With r²SCAN, we obtain for Ag10InSn [C2/m, #12] a softest optical mode frequency at q = 0 (negative if unstable) of 50.41 1/cm. With GGA-PBEsol, we obtain for CdAc2O4 [I4/mmm] a softest optical mode frequency at q = 0 (negative if unstable) of -131.0 1/cm. With HSE06+D3(BJ), we obtain for YAt3 [Cmcm, #63] a softest optical mode frequency at q = 0 (negative if unstable) of 33.84 1/cm. Calculations on Ag2HgSnTeSe3 [Cm, #8] with PET-OMat-S (machine-learned potential) yield a softest optical mode frequency at q = 0 (negative if unstable) of 23.60 1/cm. Calculations on SnGe3C2 [Cm, #8] with HSE06 yield a softest optical mode frequency at q = 0 (negative if unstable) of 72.00 1/cm. Calculations on SrGaAlS4 [P4/nbm, #125] with GGA-PBEsol yield a softest optical mode frequency at q = 0 (negative if unstable) of 58.14 1/cm, an average electronic part of the relative permittivity of 5.211, a direction-averaged n(0) of 2.283 and a ne − no of 0.203. Calculations on NbCu3 [P4/mmm, #123] with PET-OMAD-S (machine-learned potential) yield a softest optical mode frequency at q = 0 (negative if unstable) of 129.3 1/cm. Calculations on ScN [P-6m2] with GGA-PBEsol yield a softest optical mode frequency at q = 0 (negative if unstable) of -224.6 1/cm. With r²SCAN, we obtain for PbSnS2 [R-3m, #166] a softest optical mode frequency at q = 0 (negative if unstable) of -54.74 1/cm. With GGA-PBEsol, we obtain for Y6Co4NiPd [I4/mmm, #139] (+2.4% uniaxial strain along [100]) a softest optical mode frequency at q = 0 (negative if unstable) of 60.22 1/cm. With MACE-MPA-0 (machine-learned potential), we obtain for W2Nb5 [R-3m, #166] (on the lattice of Ta2Nb5) a softest optical mode frequency at q = 0 (negative if unstable) of 113.8 1/cm. With HSE06, we obtain for Nb2Ti3Ir [R-3m, #166] (on the lattice of Zr2Ti3Ir) a softest optical mode frequency at q = 0 (negative if unstable) of 77.17 1/cm.